First-principles data

When Al2 Fe1 Ir2 Mn1 Nb2 (space group No. 115) (ε<sub>biax</sub> = +0.75% in the (001) plane) is calculated with HISS (remark: doubtful: the cells may be in different spin or electronic states, so their differences needn't come from the stated change), the magnetic moment per atom is 0.12 μB per atom.

When Cl4 I2 K2 W1 (space group No. 139) is calculated with PET-OMat-S (machine-learned potential), the V/N is 34.0 Å³ per atom.

We ran PET-OMat-S (machine-learned potential) on Ru2Hf2C3 (space group C2/m) and found that its bulk modulus B<sub>0</sub> is 199 GPa.

When Co2 Ta1 (space group No. 141) is calculated with PBEsol, the density of states within about 0.4 eV of the Fermi energy is 0.640 states/eV per atom.